Formula; Space group; System; Theory; Remark; Result
Y2Au4Zn5; #69; -; DFT (r2SCAN); -; "lattice constant a 5.312 Å; lattice constant b 9.044 Å; lattice constant c 17.23 Å"
(11-20)-oriented BaCu surface; #166; slab thickness = 4.4 Å; DFT (PBEsol); -; density of states within about 0.2 eV of the Fermi level 0.579 states/eV per atom
Ti2Sn; #194; Mg substituting for Sn, 1 in every 12 substituted; DFT (r2SCAN); doubtful; substitution energy 1.72 eV
Cd2ZnS2Te; P3m1; neutral Cd vacancy (site 1 of 4), 36-atom cell; hybrid DFT (HSE06); -; calculated gap between filled and empty levels 0.000 eV
(100)-oriented zircon-type BiVO4 surface; -; slab thickness = 3.7 Å; PET-OMat-S+D3(BJ) (machine-learned potential); -; surface energy 0.55 J/m²
YRhPtSi2; #119; neutral native Rh interstitial, calculated in a cell of 25 atoms; DFT (r2SCAN); -; largest shift of a host atom 0.413 Å
Ti6Cd2P; P-62m; -; DFT (r2SCAN); -; "lattice constant a 7.407 Å; lattice constant c 3.290 Å; density 5.769 g/cm³; mean distance to the nearest neighbour 2.629 Å; mean distance from Cd to its 11 nearest neighbours 2.942 Å"
BaMg2Ga6; Immm; -; DFT (PBEsol); -; energy of formation -0.27 eV per atom
PdNi3Au3In3; #156; neutral Ni vacancy defect (next to 5 Au, 3 In and 3 Ni), 30-atom supercell, referenced to the pure elements; PET-OMat-S (machine-learned potential); -; defect formation energy 0.34 eV
(110)-oriented CaLa4Zn5 surface; #123; slab thickness = 10.4 Å; PET-MAD-S 1.6 (machine-learned potential); -; surface energy 0.80 J/m²
CuAlSTe; #9; -; hybrid DFT (HSE06); -; "shear modulus (Hill average) 30.40 GPa; Young's modulus (Hill average) 79.36 GPa; Poisson's ratio (Hill average) 0.305; longitudinal speed of sound in a polycrystal 4.865 km/s; transverse speed of sound in a polycrystal 2.577 km/s; elastic Debye temperature 302.9 K"
NaBi2TaO6; #146; W substituting for Ta, 1 in every 4 substituted; DFT (PBEsol); doubtful: differences from other cells or methods may come from unequal k-meshes, smearings or other settings; largest spin moment on one atom 0.330 μB
Ti2Si3; #69; Zr substituting for Ti (11-fold site), 1 in every 12 substituted; DFT (r2SCAN); -; "lattice constant a 6.916 Å; lattice constant b 7.107 Å; lattice constant c 12.06 Å; mean distance from the doped site to its 11 nearest neighbours 2.847 Å; change in volume per atom 1.252 %"
InRuGa; #63; -; PET-OMat-S (machine-learned potential); -; volume 17.2 Å³ per atom
Nb2VAu; P4/mmm; (110) surface, 4.6 Å film; DFT (PBEsol); -; surface energy 1.98 J/m²
(100)-oriented ScNiCu surface; #63; slab thickness = 5.9 Å; DFT-LDA; -; calculated band gap 0.00 eV
delafossite CuAlO2; #166; P substituting for O, 1 in every 14 substituted; r²SCANh; -; "net spin moment of the cell 1 μB; largest spin moment on one atom 0.255 μB"
ScAu5; #12; -; DFT (PBEsol); -; lowest optical phonon at the zone centre (negative if imaginary) 66.79 cm⁻¹
(110)-oriented B2 GdAl surface; #221; slab thickness = 5.1 Å; r²SCAN+SOC; -; calculated band gap 0.00 eV
MgZr2Al; #139; neutral Mg vacancy defect, 32-atom supercell, referenced to the pure elements; PET-OMat-S (machine-learned potential); -; defect formation energy 1.63 eV
ordered Rb0.5K0.5CaSb; #99; neutral Rb-on-K antisite defect, calculated in a cell of 24 atoms; DFT (PBEsol); -; "calculated widest gap near the Fermi level 1.539 eV; calculated gap between filled and empty levels 1.539 eV"
(010)-oriented Zr5CN4 surface; #71; slab thickness = 9.1 Å; GAM; -; calculated band gap 0.00 eV
BaPt4In6; #187; neutral In-on-Pt antisite defect (8-fold site), calculated in a cell of 33 atoms; r²SCAN+SOC; -; density of states within about 0.4 eV of the Fermi level 0.345 states/eV per atom
GeSiC3; #8; neutral Ge vacancy defect (site 1 of 2), calculated in a cell of 50 atoms; DFT (r2SCAN); -; largest shift of a host atom 0.325 Å